First-principles data

At the PBEsol level, CoRu3Si8 (space group Pm-3m) (remark: doubtful: the cell and its end members may not have kept one structure) shows a formation energy referenced to the Fm-3m phases of CoSi2 and RuSi2 of -9.297 meV/atom.
At the LDA level, CoRuSi4 (space group P4/mmm) (remark: doubtful: the cell and its end members may not have kept one structure) shows a formation energy referenced to the Fm-3m phases of CoSi2 and RuSi2 of -14.37 meV/atom.